Calculated properties

CaB₂Se₆ in bilayer form by r2SCAN+rVV10 => normal stiffness 106.0 GPa/nm, shear-mode force constant per unit area 14.7 GPa/nm, interlayer gap between outermost atomic planes 2.061 Å
Sn₂Bi₂Se₅ in bilayer form by r2SCAN+rVV10 => normal stiffness 32.7 GPa/nm, shear-mode force constant per unit area 16.5 GPa/nm, interlayer gap between outermost atomic planes 2.764 Å
NbFeTe₄ in bilayer form by r2SCAN+rVV10 => normal stiffness 52.9 GPa/nm, shear-mode force constant per unit area 19.3 GPa/nm, interlayer gap between outermost atomic planes 2.783 Å
ScCl₃ in bilayer form by r2SCAN+rVV10 (remark: this method failed a lab check: normal stiffness) => normal stiffness 41.6 GPa/nm
ZrSiTe in bilayer form by r2SCAN+rVV10 => normal stiffness 38.8 GPa/nm, shear-mode force constant per unit area 38.2 GPa/nm, interlayer gap between outermost atomic planes 2.960 Å
bilayer TaTe2 by r2SCAN+rVV10 => normal stiffness 70.0 GPa/nm, shear-mode force constant per unit area 28.3 GPa/nm, interlayer gap between outermost atomic planes 2.795 Å
PbSb₂S₄ in bilayer form by r2SCAN+rVV10 => normal stiffness 37.2 GPa/nm, shear-mode force constant per unit area 14.5 GPa/nm, interlayer gap between outermost atomic planes 2.802 Å
PtS₂ in bilayer form by r2SCAN+rVV10 => normal stiffness 41.6 GPa/nm, shear-mode force constant per unit area 39.8 GPa/nm, interlayer gap between outermost atomic planes 2.741 Å
InTeBr in bilayer form by r2SCAN+rVV10 (remark: this method failed a lab check: normal stiffness) => normal stiffness 32.6 GPa/nm
NbRhTe₄ in bilayer form by r2SCAN+rVV10 => normal stiffness 55.7 GPa/nm, shear-mode force constant per unit area 20.2 GPa/nm, interlayer gap between outermost atomic planes 2.711 Å